First-principles data

According to mBJ, Rh<sub>2</sub>BiPS<sub>2</sub> (P2<sub>1</sub>) has a mean electron mass of 0.42 m_e.
According to optB88-vdW, a sheet of Mo2Se3Te (C2/m) (2 layers) has a mean electron mass of 0.68 m_e.
According to r²SCAN+rVV10, Si<sub>2</sub>S<sub>3</sub> (R-3) has a mean electron mass of 0.60 m_e.
At the LDA level, MgZnSi<sub>2</sub>Sb<sub>2</sub>As<sub>2</sub> (C2) shows a mean electron mass of 0.07 m_e.
According to mBEEF, BaSr<sub>2</sub>Pb<sub>2</sub>Nb<sub>4</sub>O<sub>15</sub> (P3m1) (remark: doubtful) has a mean electron mass of 0.91 m_e.
According to HSE06, W<sub>2</sub>Te<sub>3</sub>S (Cm) has a mean electron mass of 0.48 m_e.
At the rVV10 level, a nanosheet of CdMn<sub>2</sub>Br<sub>6</sub> (P-31m) (1 monolayer) shows a mean electron mass of 1.66 m_e.
At the rVV10 level, a nanosheet of Hf<sub>5</sub>S<sub>7</sub>Se<sub>3</sub> (Cm) (2L) (remark: doubtful) shows a mean electron mass of 0.44 m_e.